Simulation summary

Compound	Symmetry	System	Functional	Remark	Seebeck coefficient at 900 K (doping 1e+18 per cm³) [μV/K]	Seebeck coefficient at 900 K (doping 1e+19 per cm³) [μV/K]	Seebeck coefficient at 900 K (doping 1e+20 per cm³) [μV/K]	Seebeck coefficient at 900 K (doping 1e+21 per cm³) [μV/K]
triclinic CaS2O3·6H2O	No. 2	hole carriers	r2SCAN + spin-orbit coupling	The holes are so heavy that they may hop rather than move in bands, which the calculation assumes	828	630	431	230
SrZr(AsO4)2	C2/m	electrons	HSE06 + spin-orbit coupling	-	-665	-467	-270	-89
monoclinic C12H22CaO14	No. 5	hole carriers	r2SCAN + spin-orbit coupling	The holes are so heavy that they may hop rather than move in bands, which the calculation assumes	814	616	418	226
hexagonal NdCdGa	No. 189	mobile electrons	r2SCAN + spin-orbit coupling	The undoped crystal's own electrons and holes change the coefficient by 10 μV/K or more up to 10²¹ per cm³ at 300 K, up to 10²¹ at 600 K and up to 10²¹ at 900 K, and the second set's often at heavier doping and lower temperature too. Those values hang on the overlap, and on giving electrons and holes the same relaxation time. r2SCAN can close a real gap. In the DFT code and without spin-orbit coupling, HSE06 gives these bands no gap	-24	-25	-29	-50